First-principles data

| Compound | Symmetry | Functional | E_form [eV per atom] |
|---|---|---|---|
| orthorhombic FePt₅ | #65 | AM05 | -0.1 |
| orthorhombic SiTiZr | #46 | PET-MAD-S 1.6 (machine-learned potential) | -0.7 |
| monoclinic CdHgMgO₄Sn | #8 | DFT (r2SCAN) | -1.4 |
| tetragonal CoRuSc₂ | #123 | DFT (LDA) | -0.5 |